Calculated properties

Calculations on Ti2Te3Se3 (Pm) with SCAN+rVV10 (remark: doubtful: it includes the strain energy of another functional's geometry) yield an energy of mixing from TiSe3 and TiTe3 in the P21/m structure of 4.895 meV/atom.